First-principles data

Q: What does PBEsol+DMFT give for the Zn_Ag defect (site 2 of 2) in orthorhombic NbAg3Se2Te2 (Cmm2, #35) (substituted fraction x = 1/12)?
A: The maximum PM-phase persistent d-shell moment is 0.411 μB and the largest instantaneous d-electron local moment is 1.740 μB.

Q: What does r²SCAN give for monoclinic Cd4Se3Te (Cm, #8)?
A: The effective mass of electrons is 0.09 m_e.

Q: What does r²SCAN give for the (110) surface of Ag4Al (I4/m) (9.0 Å film)?
A: The γ_surf is 1.16 J/m2.

Task: estimate the HSE06 result for the Pb_Bi defect in monoclinic BiYO3 (C2/c, #15) (substituted fraction x = 1/8).
Answer: substitution energy E_sub 1.59 eV

Q: What does r²SCAN give for RhAsTe (Pca21)?
A: The V/N is 19.9 Å^3/atom.

Task: estimate the r²SCAN result for monoclinic CaBaN4 (C2, #5).
Answer: V/N 15.5 Å^3/atom

Q: What does r²SCAN give for the (100) face of tetragonal CuTlF3 (I4/mcm, #140) (t_film = 11.9 Å)?
A: The γ_surf is 0.34 J/m2.

Task: estimate the SevenNet-0 (machine-learned potential) result for the Ge_O defect (site 2 of 3) in θ-Al2O3 (substituted fraction x = 1/36).
Answer: substitution energy E_sub 11.05 eV

Task: estimate the LDA result for the P_Se defect in hexagonal In2SeS (P-6m2, #187) (P doping level: 25%).
Answer: theoretical highest occupied to lowest unoccupied eigenvalue gap 0.000 eV

Task: estimate the HSE06 result for the (010) face of orthorhombic SrS3 (Aea2, #41) (t_film = 8.1 Å).
Answer: E_vac − E_CBM 3.07 eV

Q: What does PBEsol give for the (100) face of monoclinic Ga2In2S5Se (C2, #5) (t_film = 4.6 Å)?
A: The ionization energy is 6.01 eV.

Task: estimate the WC result for the (110) face of tetragonal Ni3Co2 (I4/mmm, #139) (t_film = 5.2 Å).
Answer: work function 4.56 eV

Q: What does LDA give for the (110) face of monoclinic PdAg2O2 (C2/m, #12) (t_film = 5.6 Å) (remark: doubtful: it includes the strain energy of another functional's geometry)?
A: The γ_surf is 1.59 J/m2.

Task: estimate the MACE-MPA-0 (machine-learned potential) result for the V_In^{0} defect (site 1 of 2) in orthorhombic InScN2 (Pmmm, #47) (24-atom cell, μi = μi(pure element)).
Answer: defect formation enthalpy ΔHf 2.23 eV

Q: What does SevenNet-l3i5 (machine-learned potential) give for monoclinic Ni4Ti2Hf2Si3Ge (Cm, #8)?
A: The aggregate shear-wave velocity VS is 2.519 km/s and the ΘD (elastic) is 339.8 K.

Task: estimate the r²SCAN result for Ba2Mg6In (C2/m).
Answer: V/N 30.4 Å^3/atom

Task: estimate the r²SCAN result for the (110) surface of Zr3AlN (Cmcm) (12.8 Å film).
Answer: work function 3.28 eV

Task: estimate the HSE06 result for monoclinic Mo2Ba4S5O3 (C2/m, #12) (remark: doubtful: a missing or small moment may come from starting with too little spin, or none).
Answer: theoretical energy band gap 0.00 eV

Q: What does HSE06 give for the Si_As defect (site 2 of 3) in monoclinic Pt4SrAs6 (C2/c, #15) (substituted fraction x = 1/24) (remark: doubtful: it includes the strain energy of another functional's geometry)?
A: The substitution energy E_sub is 0.82 eV.

Task: estimate the HSE06 result for the (110) surface of CaSc4Pd5 (P4/mmm) (9.4 Å film) (remark: doubtful: it includes the strain energy of another functional's geometry).
Answer: γ_surf 1.14 J/m2

Q: What does PBEsol give for Rb3TlLa2In2O8 (C2/m)?
A: The mh* (harmonic average over directions) is 0.875 m_e.

Q: What does PBEsol give for a thin film exposing the (11-20) face of InMg2N (~8 Å thick, indexed on the ordered crystal's axes, outermost In replaced by Sc)?
A: The mean NN distance is 2.275 Å, the thickness excluding van der Waals radii is 6.274 Å and the nearest-neighbour separation between a substitutional atom and the host film is 2.916 Å.

Q: What does r²SCAN give for cubic Hg3BeS4 (P-43m, #215)?
A: The mh* (harmonic average over directions) is 0.883 m_e.

Task: estimate the r2SCAN+rVV10 result for tetragonal Co3RhMn4 (I4/mmm, #139).
Answer: D(E) averaged from about 0.2 eV below to about 0.2 eV above EF 0.698 states/eV per atom, electron spin polarization in an energy window around EF 72.98 % and maximum site-projected spin moment 3.220 μB